La2MgAl3 [R-3m] / r2SCAN+rVV10 / density 4.55 g/cm³ / energy relative to the most stable decomposition products 0 meV per atom / cohesive energy Ec 4.03 eV atom⁻¹ / DOS at the Fermi level 0.51 per eV per atom
HoCd [Pm-3m] / r²SCAN / density 9.08 g/cm³ / energy relative to the most stable decomposition products -65 meV per atom / DOS at the Fermi level 0.81 per eV per atom
SrCa5O6 [C2/m] / r²SCAN / density 3.70 g/cm³ / energy relative to the most stable decomposition products 19 meV per atom / cohesive energy Ec 5.60 eV atom⁻¹
La3InTe6 [Pnnm] / r2SCAN+rVV10 / density 6.51 g/cm³ / energy relative to the most stable decomposition products 9 meV per atom / cohesive energy Ec 4.55 eV atom⁻¹
Ti3NiZn2 [P4/mmm] / r2SCAN+rVV10 / density 6.30 g/cm³ / energy relative to the most stable decomposition products 40 meV per atom / cohesive energy Ec 4.11 eV atom⁻¹ / DOS at the Fermi level 0.43 per eV per atom
Ge3As2Se6 [R-3m] / r2SCAN+rVV10 / density 5.67 g/cm³ / energy relative to the most stable decomposition products 107 meV per atom / cohesive energy Ec 3.26 eV atom⁻¹
C15b ZrCu5 / r2SCAN+rVV10 / density 8.65 g/cm³ / energy relative to the most stable decomposition products 1 meV per atom / cohesive energy Ec 4.58 eV atom⁻¹ / DOS at the Fermi level 0.63 per eV per atom
epsilon-Ag2V4O11 [C2/m] / r2SCAN+rVV10 / density 4.98 g/cm³ / energy relative to the most stable decomposition products -1 meV per atom / cohesive energy Ec 5.53 eV atom⁻¹
HoCuGe [P63mc] / r²SCAN / density 9.05 g/cm³ / energy relative to the most stable decomposition products -60 meV per atom / DOS at the Fermi level 0.13 per eV per atom
LiCdBO3 [P-6] / r²SCAN / density 4.56 g/cm³ / energy relative to the most stable decomposition products -19 meV per atom / cohesive energy Ec 5.04 eV atom⁻¹; vs expt.: density = 4.5 g/cm³ (hexagonal, single crystal)
NbPd6In [P4/mmm] / r²SCAN / density 11.26 g/cm³ / energy relative to the most stable decomposition products -11 meV per atom / cohesive energy Ec 4.68 eV atom⁻¹ / DOS at the Fermi level 0.16 per eV per atom
Dy4GeTe3 [Cmmm] / r2SCAN+rVV10 / density 8.25 g/cm³ / energy relative to the most stable decomposition products 5 meV per atom / DOS at the Fermi level 0.35 per eV per atom
Rb2Pb2Se3 [I213] / r2SCAN+rVV10 / density 5.08 g/cm³ / energy relative to the most stable decomposition products 60 meV per atom / cohesive energy Ec 3.17 eV atom⁻¹
Ba3HfTa4O15 [P4/mbm] / r2SCAN+rVV10 / density 8.08 g/cm³ / energy relative to the most stable decomposition products 17 meV per atom / cohesive energy Ec 7.29 eV atom⁻¹
CoIn2 [Fddd] / PBEsol / density 9.04 g/cm³ / energy relative to the most stable decomposition products 39 meV per atom / DOS at the Fermi level 0.76 per eV per atom; vs expt.: density = 8.68 g/cm³ (CuMg2 type)
LaAsSe4 [P-1] / rev-vdW-DF2 / density 5.15 g/cm³ / energy relative to the most stable decomposition products 169 meV per atom